diprotactinium pentoxide (Pa₂O₅) (space group C2/c, monoclinic) by r2SCAN meta-GGA -> hole effective mass perpendicular to the bc plane 0.40 m_0, hole eff. mass (b direction) 1.6 m_0, c-axis hole effective mass 2.1 m_0
YGaTeO₆ (space group P3̄1c, trigonal) by r2SCAN meta-GGA -> m_h (∥ ab) 7.6 m_0, c-axis hole effective mass 4.6 m_0
NiAlF₅ (space group Immm, orthorhombic) by r2SCAN+U -> c-axis hole effective mass 4.2 m_0, hole eff. mass (b direction) 9.0 m_0, m*_h,a 26 m_0
K3Pr2TmTe6 (space group C2/m) by r2SCAN+rVV10 -> m*_h,a 0.40 m_0, hole eff. mass (b direction) 0.40 m_0, out-of-plane hole effective mass (⊥ ab) 2.1 m_0
Ba₆N₃HBr₂ (space group P3̄m1, trigonal) by r2SCAN+rVV10 -> m_h (∥ ab) 1.9 m_0, c-axis hole effective mass 2.6 m_0
C₂₆H₁₆CuN₄O₄ (space group P1̄, triclinic) by r2SCAN+rVV10 -> effective mass of holes in the [11̄0] direction 19 m_0
KNaCa₂Br₆ (space group R3, rhombohedral) by r2SCAN+rVV10 -> m_h (∥ ab) 6.1 m_0, c-axis hole effective mass 3.8 m_0
Rb₂NaCrI₆ (space group C2/m, monoclinic) by r2SCAN+U+rVV10 -> hole effective mass at 12° from the a axis 0.94 m_0, hole eff. mass (b direction) 1.0 m_0, hole effective mass m_h* at 12° from the (001) normal 6.3 m_0